First-principles data

C54 TiSi2(110) (space group Fddd), 4.1 Å slab; PBEsol+DMFT; largest screened d-shell local moment in the paramagnetic phase: 0.186 μB; max. instantaneous d moment: 1.637 μB; quasi-particle mass in units of the bare band mass: 1.188
VNi2Te3 (space group P21/m), sheet, 1-layer slab; PBEsol+DMFT; largest screened d-shell local moment in the paramagnetic phase: 0.292 μB; max. instantaneous d moment: 1.965 μB; quasi-particle mass in units of the bare band mass: 1.373
TlCoF6 (space group R-3), Ge substituting for Tl, 1 in 4; PBEsol+DMFT; largest screened d-shell local moment in the paramagnetic phase: 3.838 μB; max. instantaneous d moment: 3.858 μB
NiAgS4 (space group P2/c), neutral S on the Ni site (SNi), 24-atom simulation cell; PBEsol+DMFT; largest screened d-shell local moment in the paramagnetic phase: 0.324 μB; max. instantaneous d moment: 1.053 μB
La2NiTiO6(11-20) (space group R-3), 11.1 Å slab; PBEsol+DMFT (remark: not the ground state); largest screened d-shell local moment in the paramagnetic phase: 1.850 μB; max. instantaneous d moment: 1.898 μB
MnAu5Cu (space group P4/mmm), neutral Cu vacancy, 28-atom cell; PBEsol+DMFT; largest screened d-shell local moment in the paramagnetic phase: 4.063 μB; max. instantaneous d moment: 4.129 μB
MnCr2O8 (space group P-3), sheet, N = 2 layers; PBEsol+DMFT; largest screened d-shell local moment in the paramagnetic phase: 2.819 μB; max. instantaneous d moment: 3.050 μB
Ta3V3SiGe2 (space group P-62m); PBEsol+DMFT; largest screened d-shell local moment in the paramagnetic phase: 0.588 μB; max. instantaneous d moment: 1.928 μB; quasi-particle mass in units of the bare band mass: 1.435
MnAu2Ag (space group I-4m2), (100) surface, 8.0 Å film; PBEsol+DMFT; largest screened d-shell local moment in the paramagnetic phase: 4.053 μB; max. instantaneous d moment: 4.104 μB
MnCo3 (space group I4/mmm), (100) surface, 3.5 Å film; PBEsol+DMFT; largest screened d-shell local moment in the paramagnetic phase: 3.901 μB; max. instantaneous d moment: 3.986 μB
TiMnO4(100) (space group I-4m2), 5.6 Å slab; PBEsol+DMFT; largest screened d-shell local moment in the paramagnetic phase: 2.899 μB; max. instantaneous d moment: 3.111 μB
4H-Ge (space group P63/mmc), Pd substituting for Ge (site 2 of 2), 1 in 32; PBEsol+DMFT; largest screened d-shell local moment in the paramagnetic phase: 0.011 μB; max. instantaneous d moment: 0.658 μB
TaNb2Si6 (space group C222); PBEsol+DMFT; largest screened d-shell local moment in the paramagnetic phase: 0.063 μB; max. instantaneous d moment: 1.710 μB; quasi-particle mass in units of the bare band mass: 1.043
HfFe5B2 (space group Immm); PBEsol+DMFT; largest screened d-shell local moment in the paramagnetic phase: 1.452 μB; max. instantaneous d moment: 2.161 μB
Pd3AgZn (space group C2/m), neutral vacant Ag site (VAg), 30-atom simulation cell; PBEsol+DMFT; largest screened d-shell local moment in the paramagnetic phase: 0.014 μB; max. instantaneous d moment: 0.529 μB
CrTa2NbC4 (space group R3m), substitutional Sn on the Nb site (SnNb), 1-in-4 replacement; PBEsol+DMFT; largest screened d-shell local moment in the paramagnetic phase: 1.639 μB; max. instantaneous d moment: 2.409 μB